First-principles data

The (1 0 0) surface plane of intermetallic Ti3Ga (Pmmn) (9.2 Å thick film) was studied in r²SCAN, where its mean distance to the nearest neighbour equals 2.690 Å, its distance between the film's outermost nuclei equals 6.938 Å and its shortest distance between two atoms equals 2.582 Å.

Within HSE06, the (010) surface of Mg5SSe4 (Immm) (10.8 Å film) is found to have a mean distance to the nearest neighbour of 2.636 Å, a distance between the film's outermost nuclei of 8.415 Å and a shortest distance between two atoms of 2.517 Å.

Within r²SCAN, the (101) surface of Mg2Au3Bi (P4/mmm) (9.5 Å film) is found to have a mean distance to the nearest neighbour of 2.776 Å, a distance between the film's outermost nuclei of 8.027 Å and a shortest distance between two atoms of 2.691 Å.

The (10-10) surface plane of ordered Na0.5Li0.5TaS2 (P-3m1) (11.6 Å thick film) was studied in r²SCAN, where its mean distance to the nearest neighbour equals 2.495 Å, its distance between the film's outermost nuclei equals 10.77 Å and its shortest distance between two atoms equals 2.379 Å.

The (0 1 0) surface plane of ordered Hg0.4Zn0.6S0.4Te0.6 (Imm2) (4.2 Å thick film) was studied in r²SCAN, where its mean distance to the nearest neighbour equals 2.462 Å, its distance between the film's outermost nuclei equals 3.650 Å and its shortest distance between two atoms equals 2.233 Å.

Within r²SCAN, the (11-20) surface plane of Ga3NPSb (P3m1) (7.5 Å thick film) is found to have a mean distance to the nearest neighbour of 2.179 Å, a distance between the film's outermost nuclei of 7.143 Å and a shortest distance between two atoms of 1.873 Å.

Within r²SCAN, the (1 1 0) surface plane of intermetallic TaPdZn2 (P4/mmm) (10.1 Å thick film) is found to have a mean distance to the nearest neighbour of 2.633 Å, a distance between the film's outermost nuclei of 8.326 Å and a shortest distance between two atoms of 2.589 Å.

The (1 0 0) surface plane of lanthanum copper nickel germanide (LaCuNiGe2) (P4/nmm) (6.3 Å thick film) was studied in r²SCAN, where its mean distance to the nearest neighbour equals 2.526 Å, its distance between the film's outermost nuclei equals 4.486 Å and its shortest distance between two atoms equals 2.318 Å.

Within PBEsol, a (10-10) film of Ca2Cu3 (about 11 Å thick, with Sr for the outermost Ca) is found to have a mean distance to the nearest neighbour of 2.579 Å, a height between the outermost atoms of 9.391 Å and a distance from a replaced site to the nearest atom of the rest of the film of 2.964 Å.

Within r²SCAN, the (110) surface of Mg3ScNi4 (P4/mmm) (10.9 Å film) is found to have a mean distance to the nearest neighbour of 2.574 Å, a distance between the film's outermost nuclei of 9.095 Å and a shortest distance between two atoms of 2.474 Å.

Within r²SCAN, the (1 0 0) surface plane of ordered PbS0.6Se0.2Te0.2 (Imm2) (8.5 Å thick film) is found to have a mean distance to the nearest neighbour of 2.779 Å, a distance between the film's outermost nuclei of 6.998 Å and a shortest distance between two atoms of 2.714 Å.

The (1 1 0) surface plane of intermetallic MnCu3Al4 (P4/mmm) (8.2 Å thick film) was studied in r²SCAN, where its mean distance to the nearest neighbour equals 2.546 Å, its distance between the film's outermost nuclei equals 6.440 Å and its shortest distance between two atoms equals 2.510 Å.

Within PBEsol, the (110) surface of CoNiCuAl3 (P4mm) (4.1 Å film) is found to have a mean distance to the nearest neighbour of 2.449 Å, a distance between the film's outermost nuclei of 2.107 Å and a shortest distance between two atoms of 2.424 Å.

Within r²SCAN, the (1 0 0) surface plane of intermetallic RuRh2Pt (I4/mmm) (9.5 Å thick film) is found to have a mean distance to the nearest neighbour of 2.641 Å, a distance between the film's outermost nuclei of 7.612 Å and a shortest distance between two atoms of 2.606 Å.

The (0 1 0) surface plane of mercury zinc sulfide (HgZn2S3) (Fdd2) (11.7 Å thick film) was studied in r²SCAN, where its mean distance to the nearest neighbour equals 2.330 Å, its distance between the film's outermost nuclei equals 10.12 Å and its shortest distance between two atoms equals 2.248 Å.

The (100) surface of Sc2Ru3In (Cmmm) (6.6 Å film) was studied in r²SCAN, where its mean distance to the nearest neighbour equals 2.723 Å, its distance between the film's outermost nuclei equals 4.655 Å and its shortest distance between two atoms equals 2.679 Å.

The (1 1 0) surface plane of In2GeS (I-42d) (4.2 Å thick film) was studied in HSE06, where its mean distance to the nearest neighbour equals 2.564 Å, its distance between the film's outermost nuclei equals 3.432 Å and its shortest distance between two atoms equals 2.490 Å.

Within PBEsol, the (0 0 1) surface plane of tin monosulfide (P4/nmm) (5.7 Å thick film) is found to have a mean distance to the nearest neighbour of 2.553 Å, a distance between the film's outermost nuclei of 2.821 Å and a shortest distance between two atoms of 2.553 Å.

The (100) surface of MgZr (P4/nmm) (9.2 Å film) was studied in r²SCAN, where its mean distance to the nearest neighbour equals 3.029 Å, its distance between the film's outermost nuclei equals 7.681 Å and its shortest distance between two atoms equals 2.954 Å.

Within r²SCAN, the (010) surface of VCr3 (Cmcm) (8.0 Å film) is found to have a mean distance to the nearest neighbour of 2.404 Å, a distance between the film's outermost nuclei of 6.064 Å and a shortest distance between two atoms of 2.377 Å.

The (11-20) surface plane of zirconium oxide (Zr3O) (P6322) (14.0 Å thick film) was studied in r²SCAN, where its mean distance to the nearest neighbour equals 2.252 Å, its distance between the film's outermost nuclei equals 12.76 Å and its shortest distance between two atoms equals 2.152 Å.

Within r²SCAN, the (1 0 0) surface plane of intermetallic SrMgPt2Sn (I-4m2) (4.3 Å thick film) is found to have a mean distance to the nearest neighbour of 2.709 Å, a distance between the film's outermost nuclei of 2.590 Å and a shortest distance between two atoms of 2.603 Å.

The (11-20) surface plane of ScTlGeCl6 (P312) (6.7 Å thick film) was studied in HSE06, where its mean distance to the nearest neighbour equals 2.450 Å, its distance between the film's outermost nuclei equals 5.818 Å and its shortest distance between two atoms equals 2.271 Å.

The (1 0 0) surface plane of ordered In0.6Ga0.2Al0.2Sb (Imm2) (6.8 Å thick film) was studied in HSE06, where its mean distance to the nearest neighbour equals 2.739 Å, its distance between the film's outermost nuclei equals 5.176 Å and its shortest distance between two atoms equals 2.659 Å.

Within PBEsol, a (100)-oriented film of intermetallic NbPd8 (parent-cubic {110} orientation, thickness of about 8 Å, with replacement of the outermost palladium by silver) is found to have a mean distance to the nearest neighbour of 2.667 Å, a height between the outermost atoms of 7.146 Å and a distance from a replaced site to the nearest atom of the rest of the film of 2.771 Å.

The (11-20) surface plane of MgCd2STe2 (P3m1) (6.6 Å thick film) was studied in HSE06, where its mean distance to the nearest neighbour equals 2.627 Å, its distance between the film's outermost nuclei equals 5.076 Å and its shortest distance between two atoms equals 2.467 Å.

The (1 1 0) surface plane of intermetallic Ti2Ru5Al3 (P2/m) (11.1 Å thick film) was studied in r²SCAN, where its mean distance to the nearest neighbour equals 2.519 Å, its distance between the film's outermost nuclei equals 10.18 Å and its shortest distance between two atoms equals 2.375 Å.

The (1 0 0) surface plane of In2GaTe2Se (I4mm) (4.2 Å thick film) was studied in r²SCAN, where its mean distance to the nearest neighbour equals 2.669 Å, its distance between the film's outermost nuclei equals 4.407 Å and its shortest distance between two atoms equals 2.404 Å.

The (1 0 0) surface plane of hafnium titanium oxide (HfTi2O) (Cmmm) (9.2 Å thick film) was studied in r²SCAN, where its mean distance to the nearest neighbour equals 2.124 Å, its distance between the film's outermost nuclei equals 7.237 Å and its shortest distance between two atoms equals 2.060 Å.

Within HSE06, the (1 0 0) surface plane of strontium calcium zinc phosphide (SrCaZnP2) (Cmc21) (8.2 Å thick film) is found to have a mean distance to the nearest neighbour of 2.569 Å, a distance between the film's outermost nuclei of 6.475 Å and a shortest distance between two atoms of 2.327 Å.

Within HSE06, the (0 1 0) surface plane of potassium chloride (KCl2) (C2/m) (10.8 Å thick film) is found to have a mean distance to the nearest neighbour of 2.612 Å, a distance between the film's outermost nuclei of 8.753 Å and a shortest distance between two atoms of 2.016 Å.

Within rev-vdW-DF2, a nanosheet of 1T-chromium ditelluride (layer count 1) is found to have a mean distance to the nearest neighbour of 2.687 Å, a height between the outermost atoms of 3.310 Å and a lattice constant a of 3.667 Å.